rVV10 predicts that rhombohedral Bi₃SbSe₂Te₄ (space group R3m, #160) (uniaxially strained by +1.5% along [11̄00]) has a lowest optical phonon at the zone centre (negative if imaginary) of 18.20 cm⁻¹.
MS-B86bl gives chalcopyrite CGSe (space group I4̄2d, #122) an energy of formation of -0.41 eV/atom. When it is measured, the formation enthalpy is -316.6 kJ/mol.
LDA gives Na2HgSnSSe3 (space group Cm) (remark: doubtful: it includes the strain energy of another functional's geometry) an energy of formation of -0.60 eV/atom.
r2SCAN gives tetragonal AgGa₃As₂Te₂ (space group P4̄m2, #115) an energy of formation of -0.36 eV/atom.
MS-B86bl gives hexagonal BaCd₂ (space group P6/mmm, #191) (remark: doubtful: it relaxed to a cell whose proportions differ from the given one's by over 8%) an energy of formation of -0.34 eV/atom.
r2SCAN predicts that monoclinic Ba₂Y₂O₅ (space group C2/m, #12) (remark: without LO-TO splitting) has a top optical phonon of 511 cm-1.
r2SCAN predicts that TaNb3C2N2 (space group P-6m2) has a lattice constant a of 3.033 Å, a lattice constant c of 10.95 Å, a density of 9.745 g/cm³ and a mean distance to the nearest neighbour of 2.197 Å.
PET-OMAD-S (machine-learned potential) predicts that cubic V₃W₅ (space group Im3̄m, #229) (remark: without LO-TO splitting) has a top optical phonon of 294 cm-1.
PBEsol predicts that Cu2CoCrO4 (space group C2/m) (+1.2% biaxial strain in the (001) plane) has a longest distance from O to its first shell of neighbours of 1.972 Å and a strain normal to the (001) plane of -0.708 %.
optB88-vdW predicts that monoclinic SnGe₂SSeTe (space group Cm, #8) has a volume of 27.5 Å³/atom.
LDA predicts that ScRhAu2 (space group P4/mmm) (+3% uniaxial strain along [110], other dimensions held) has a density of states within about 0.2 eV of the Fermi level of 0.131 states/eV per atom, an energy relative to the unstrained cell of 10.01 meV/atom and a uniaxial stress, positive in tension of 6.765 GPa.
r2SCAN gives TaZrWMo (space group F-43m) a volume of 17.6 Å³/atom.
HSE06 predicts that Sn2TaS3Te3 (space group P3m1) (remark: doubtful: it includes the strain energy of another functional's geometry) has an energy of formation of -0.33 eV/atom.
AM05 gives tetragonal Mg₂YPt₂ (space group I4/mmm, #139) an energy of formation of -0.77 eV/atom.
PBEsol predicts that tetragonal AgScGeO₄ (space group I4̄, #82) (with the lattice vectors of AgAlGeO₄) has a computed band gap of 1.54 eV.
r2SCAN predicts that cubic RuPdSi (space group F4̄3m, #216) has a bulk modulus of 210 GPa.
r2SCAN gives tetragonal AgCuCdSiSe₄ (space group I4̄, #82) a mean electron mass of 0.10 m_e.
SevenNet-0 (machine-learned potential) gives orthorhombic Hf₂AgNi (space group Amm2, #38) a shear modulus (Hill average) of 25.87 GPa, a Young's modulus (Hill average) of 72.69 GPa, a Poisson's ratio (Hill average) of 0.405, a longitudinal speed of sound in a polycrystal of 3.676 km/s, a transverse speed of sound in a polycrystal of 1.470 km/s and an elastic Debye temperature of 188.7 K.
WC gives HfNbRuCu (space group Pmmm) a density of states within about 0.2 eV of the Fermi level of 0.619 states/eV per atom, a mean Fermi velocity of 4.515 10⁵ m/s, a Drude plasma energy (mean over directions) of 4.959 eV and a resistivity times mean free path, ρλ (mean over directions) of 10.55 10⁻¹⁶ Ω m².
SevenNet-l3i5 (machine-learned potential) predicts that cubic HfNbF₆ (space group Fm3̄m, #225) has a lowest optical phonon at the zone centre (negative if imaginary) of 35.48 cm⁻¹.
HSE06 gives Al3GaSi2O10 (space group Pnn2) a computed band gap of 6.41 eV.
HSE06 predicts that cubic gallium mononitride has a lattice constant a of 4.498 Å, a density of 6.112 g/cm³, a mean distance to the nearest neighbour of 1.948 Å and a mean distance from Ga to its 4 nearest neighbours of 1.948 Å. In experiments on it, a = 4.5 Å (cubic) and the density is 6.095 g/cm³ (zincblende).
TASK predicts that tetragonal LiSr₂AgO₄ (space group P4/mmm, #123) has a mean electron mass of 1.47 m_e.
SevenNet-l3i5 (machine-learned potential) gives orthorhombic MnCo₄Cd₂In (space group Pmmm, #47) (remark: doubtful: it relaxed to a cell whose proportions differ from the given one's by over 8%; without LO-TO splitting) a top optical phonon of 235 cm-1.